Computed values

When a Mg atom (bonded to 7 C, and to N of the surface) of intact adsorbed MgCp2 on β-Si3N4(0001) with 6.0 NH2 and 6.0 NH per nm² (coverage 0.67 per nm²) is calculated with r²SCAN+rVV10 (remark: partly dissociated, with a bond stretched by over 18%), the distance from Mg to its nearest bonded C neighbour is 2.32 angstrom, the length of the longest magnesium–carbon bond is 2.50 angstrom, the r(Mg_ads–N_surf) is 2.17 angstrom and the height relative to the topmost heavy atom of the surface before adsorption is 2.2 angstrom.